First-principles data

compound & symmetry & case & theory & remark & result \\
\hline
cubic Si & Fd-3m & Pt substituting for Si at the vacancy-type Frank partial dislocation, Burgers vector 1/3⟨111⟩, line along ⟨110⟩, fault plane (111), core structure: 5/7 ring, with every atom fourfold, one defect per 15.4 Å of line & r2SCAN meta-GGA & this method missed its lab check & binding energy to the dislocation (positive = attractive) at a Fermi level 0.15 eV above the VBM 1.50 eV; binding energy to the dislocation (positive = attractive) at a Fermi level 0.54 eV above the VBM 1.65 eV \\
Mo & Im-3m & Sc on Mo's site at the ⟨100⟩ edge dislocation, Burgers vector ⟨100⟩, line along ⟨011⟩, glide plane (011), one defect per 8.9 Å of line & DFT (PBEsol) & the same calculation in r2SCAN missed its lab check in other metals & defect–dislocation interaction energy, with attraction counted as positive 1.11 eV \\
SiC & P63mc & Be on Si's site at the C core of the basal 90° Shockley partial, 4H polytype, Burgers vector 1/3⟨1-100⟩, line along ⟨11-20⟩, glide plane (0001), core structure: glide set, with the double-period reconstruction, one defect per 12.3 Å of line & r2SCAN meta-GGA & this method missed its lab check in Si & binding energy to the dislocation (positive = attractive) at a Fermi level 0.48 eV above the VBM 1.33 eV; binding energy to the dislocation (positive = attractive) at a Fermi level 2.4 eV above the VBM 0.17 eV \\
cubic Ag & Fm-3m & Ta solute substituting for Ag at the edge dislocation with Burgers vector 1/2⟨110⟩, Burgers vector 1/2⟨110⟩, line along ⟨112⟩, glide plane (111), one defect per 9.9 Å of line & DFT (PBEsol) & the same calculation in r2SCAN missed its lab check; only the best place tried, as it's hardly bound or is repelled & defect–dislocation interaction energy, with attraction counted as positive -0.02 eV \\
hexagonal ZnO & P63mc & substitutional Sn on the Zn site at a pure-screw threading dislocation (b = c), Burgers vector [0001], line along [0001], lowest core structure found, one defect per 10.4 Å of line & r2SCAN meta-GGA & this method missed its lab check in Si; the core shifts or is rebuilt, so it depends on the defects' spacing & binding energy to the dislocation (positive = attractive) at a Fermi level 0.1 eV above the VBM 1.19 eV; binding energy to the dislocation (positive = attractive) at a Fermi level 1.17 eV above the VBM 1.19 eV \\
cubic GaAs & F-43m & Be substituting for Ga at the Ga-core 60° perfect dislocation, Burgers vector 1/2⟨110⟩, line along ⟨110⟩, glide plane (111), core structure: glide set, with a 5/7 ring and a single period, one defect per 16.0 Å of line & r2SCAN meta-GGA & this method missed its lab check in Si; includes the potential of a charged line, which depends on the cell & segregation energy to the dislocation for charge state -1, sign chosen so that positive means attraction 0.27 eV \\
AlAs & F-43m & interstitial H at the Al core of the 90° Shockley partial, Burgers vector 1/6⟨112⟩, line along ⟨110⟩, glide plane (111), core structure: glide set, with the double-period reconstruction, one defect per 16.1 Å of line & HSE06 on r²SCAN geometries & the same calculation in r2SCAN missed its lab check in Si; includes the potential of a charged line, which depends on the cell & binding energy to the dislocation (positive = attractive) at a Fermi level 0.94 eV above the VBM 2.23 eV; binding energy to the dislocation (positive = attractive) at a Fermi level 1.68 eV above the VBM 0.95 eV \\
InP & F-43m & In on P's site at the P core of the 90° Shockley partial, Burgers vector 1/6⟨112⟩, line along ⟨110⟩, glide plane (111), core structure: glide set, with the double-period reconstruction, one defect per 16.7 Å of line & HSE06 on r²SCAN geometries & the same calculation in r2SCAN missed its lab check in Si & binding energy to the dislocation (positive = attractive) at a Fermi level 0.55 eV above the VBM 2.01 eV; binding energy to the dislocation (positive = attractive) at a Fermi level 1.35 eV above the VBM 2.36 eV \\
cubic GaP & F-43m & substitutional Cu on the Ga site at the P-core 30° Shockley partial, Burgers vector 1/6⟨112⟩, line along ⟨110⟩, glide plane (111), core structure: glide set, with its core atoms paired along the line, one defect per 15.4 Å of line & HSE06 on r²SCAN geometries & the same calculation in r2SCAN missed its lab check in Si; includes the potential of a charged line, which depends on the cell & segregation energy to the dislocation for charge state -2, sign chosen so that positive means attraction 0.76 eV; segregation energy to the dislocation for charge state -1, sign chosen so that positive means attraction 0.98 eV \\
hexagonal GaN & P63mc & F_N at an (a+c)-type threading mixed dislocation, Burgers vector 1/3⟨11-23⟩, line along [0001], glide plane (1-100), lowest core structure found, one defect per 10.4 Å of line & r2SCAN meta-GGA & this method missed its lab check in Si; may not be converged with the cell's size; the clean core glided as it trapped holes & binding energy to the dislocation (positive = attractive) at a Fermi level 0.5 eV above the VBM 2.57 eV; binding energy to the dislocation (positive = attractive) at a Fermi level 1.99 eV above the VBM 3.98 eV \\
hexagonal AlN & P63mc & Sn substituting for Al at an a-type threading edge dislocation (TED), Burgers vector 1/3⟨11-20⟩, line along [0001], glide plane (1-100), core structure: 4 ring, one defect per 10.0 Å of line & HSE06 on r²SCAN geometries & the same calculation in r2SCAN missed its lab check in Si; the clean core has a lower form, which was corrected for; the core shifts or is rebuilt, so it depends on the defects' spacing & binding energy to the dislocation (positive = attractive) at a Fermi level 0.5 eV above the VBM 1.51 eV; binding energy to the dislocation (positive = attractive) at a Fermi level 3.72 eV above the VBM 3.40 eV \\
BAs & F-43m & O on As's site at the As core of the 90° Shockley partial, Burgers vector 1/6⟨112⟩, line along ⟨110⟩, glide plane (111), core structure: glide set, with the double-period reconstruction, one defect per 13.5 Å of line & r2SCAN meta-GGA & this method missed its lab check in Si; includes the potential of a charged line, which depends on the cell & segregation energy to the dislocation for charge state -1, sign chosen so that positive means attraction 3.58 eV \\
cubic Ge & Fd-3m & Pb_Ge at the 30° Shockley partial, Burgers vector 1/6⟨112⟩, line along ⟨110⟩, glide plane (111), core structure: glide set, with its core atoms paired along the line, one defect per 16.1 Å of line & r2SCAN meta-GGA & this method missed its lab check in Si & binding energy to the dislocation (positive = attractive) at a Fermi level 0.09 eV above the VBM 0.34 eV; binding energy to the dislocation (positive = attractive) at a Fermi level 0.23 eV above the VBM 0.34 eV \\
Pt & Fm-3m & Ti on Pt's site at the 1/2⟨110⟩ edge dislocation, Burgers vector 1/2⟨110⟩, line along ⟨112⟩, glide plane (111), one defect per 9.6 Å of line & r²SCAN on PBEsol geometries & this method missed its lab check in other metals; only the best place tried, as it's hardly bound or is repelled & defect–dislocation interaction energy, with attraction counted as positive -0.08 eV \\
cubic GaSb & F-43m & substitutional O on the Sb site at the Ga-core 90° Shockley partial, Burgers vector 1/6⟨112⟩, line along ⟨110⟩, glide plane (111), core structure: glide set, with the double-period reconstruction, one defect per 17.3 Å of line & r2SCAN meta-GGA & this method missed its lab check in Si; includes the potential of a charged line, which depends on the cell & binding energy to the dislocation (positive = attractive) at a Fermi level 0.07 eV above the VBM 1.10 eV; binding energy to the dislocation (positive = attractive) at a Fermi level 0.37 eV above the VBM 1.02 eV \\
cubic Au & Fm-3m & Au-site Ru impurity at the 60° dislocation (b = 1/2⟨110⟩), Burgers vector 1/2⟨110⟩, line along ⟨110⟩, glide plane (111), one defect per 8.7 Å of line & DFT (PBEsol) & the same calculation in r2SCAN missed its lab check in other metals; only the best place tried, as it's hardly bound or is repelled & defect–dislocation interaction energy, with attraction counted as positive 0.00 eV \\